First-principles data

ordered MoBr3.5Cl0.5 [Cm, monoclinic] by r2SCAN+rVV10 -> mass per unit volume 4.894 g cm⁻³, avg. NN distance rNN 2.474 Å, unit-cell parameter a 12.11 Å, b 6.876 Å, lattice constant c 8.594 Å, conventional unit cell angle β 131.7 °